Calculated properties

crystal & method & remark & energy difference between substitutional P and the most stable state of P there [eV] & relative energy of the substitutional P–vacancy pair on Rh sites, referenced to the most stable P state there [eV] & energy of the P interstitial/interstitialcy relative to the lowest-energy P configuration there [eV] \\
\hline
phosphorus diffusion in the Rh lattice & DFT-PBEsol & the same calculation in r2SCAN missed its lab check & 0.00 & 1.72 & 1.43 \\